Computed values

hexagonal Cu2 In3 Y3 in P-62m, (10-10) facet, 6.5 Å film by HSE06 (remark: doubtful) => density of states within about 0.2 eV of the Fermi level 0.869 states/eV per atom
monoclinic O5 V1 Y2 in C2/c, Sb-on-vanadium substitution, 1 in 4 by HSE06 => substitution energy 4.87 eV
Co3PtNi2Cu2Al8 in I4mm by GAM (remark: doubtful: it includes the strain energy of another functional's geometry) => energy of mixing from Co2NiCuAl4 and Pt2NiCuAl4 in the P4mm structure -4.706 meV/atom
monoclinic Al3 In1 N7 Sc3 in Cm, Pb-on-Sc substitution (site 3 of 3), 1 in 9 by HSE06 (remark: doubtful: it includes the strain energy of another functional's geometry) => substitution energy 8.44 eV
triclinic Ga5 In2 P3 Sb4 in P1, Mg-on-Ga substitution (site 3 of 5), 1 in 15 by r2SCAN => substitution energy 0.38 eV
tetragonal Co1 Ni1 Zr4 in I422, (100) facet, 9.5 Å film by v2-sregTM => work function 2.87 eV
SiTe in P-3m1, sheet, 2 layers by rVV10 (remark: doubtful) => work function 3.97 eV
monoclinic C3 Ge3 Si4 in Cm, neutral C vacancy (site 1 of 3), 30-atom cell by r2SCAN => density of states within about 0.4 eV of the Fermi level 0.165 states/eV per atom
cubic Cl6 Re1 Tl2 in Fm-3m, (111) facet, 16.9 Å film by PET-OMat-S (machine-learned potential) (remark: not the ground state) => surface energy 0.03 J/m2
monoclinic As1 S2 Se3 Zr4 in C2/m by r2SCAN => density of states within about 0.4 eV of the Fermi level 0.380 states/eV per atom, energy of mixing from Zr4AsSe5 and Zr4AsS5 in the C2/m structure -3.989 meV/atom
hexagonal Bi1 In1 N2 Ti4 in P-6m2, P-on-N substitution, 1 in 8 by HSE06 => density of states within about 0.4 eV of the Fermi level 0.461 states/eV per atom
Rb2NaLaF6 in I4/m, (100) surface, 12.7 Å film by HISS => calculated band gap 7.55 eV
cubic Co1 In1 Ir1 Sc1 in F-43m by vdW-DF3-opt2 => density of states within about 0.4 eV of the Fermi level 0.437 states/eV per atom
tetragonal Bi1 C1 Y3 in P4/mbm, (101) facet, 7.9 Å film by SG4 (remark: doubtful: it includes the strain energy of another functional's geometry) => surface energy 1.28 J/m2
rhombohedral Cu1 F6 Pt1 in R-3, Bi-on-Pt substitution, 1 in 4 by WC => density of states within about 0.4 eV of the Fermi level 0.385 states/eV per atom, spin polarisation near the Fermi level -48.40 %, net spin moment of the cell 4.994 μB, largest spin moment on one atom 0.735 μB
tetragonal Ge1 Pt2 in I4/mmm by HSE06 => density of states within about 0.4 eV of the Fermi level 0.231 states/eV per atom